First-principles data

r2SCAN+rVV10 gives Ho2PbS4 (Pnma) a mass density of 6.58 g cm⁻³ and a formation energy with respect to competing phases of 1 meV/atom.
r2SCAN+rVV10 predicts that As2BKNa2 (I4/mmm) has a mass density of 2.48 g cm⁻³ and a cohesive energy (E_coh) of 3.00 eV per atom.